First-principles data

When In5GaPAs5 (space group P3m1) (+1.5% biaxial strain in the (0001) plane) is calculated with PBEsol, the a-axis length is 4.296 angstrom, the c-axis length is 20.56 angstrom, the ρ_calc is 5.301 g cm⁻³, the average nearest-neighbour interatomic distance is 2.582 angstrom, the distance from phosphorus to the closest atom in its first coordination shell is 2.550 angstrom and the longest P–X distance (X = first-shell neighbor) is 2.600 angstrom.
When L10 NiFe (space group P4/mmm) (+3% biaxial strain in the (110) plane) is calculated with PBEsol, the a-axis length is 2.456 angstrom, the c-axis length is 3.640 angstrom, the ρ_calc is 8.684 g cm⁻³, the average nearest-neighbour interatomic distance is 2.456 angstrom, the distance from nickel to the closest atom in its first coordination shell is 2.456 angstrom and the longest Ni–X distance (X = first-shell neighbor) is 2.558 angstrom. Experimentally, unstrained NiFe (tetrataenite, P4/mmm) has a density of 8.275 g/cm³ (calculated from cell). Experimentally, unstrained NiFe (tetrataenite, tetraauricupride type, P4/mmm) has a = 2.533, c = 3.582 Å (primitive tetragonal cell, Z=1).